DFT results

CoCu (#164) / LDA / net moment: 0.78 μB/atom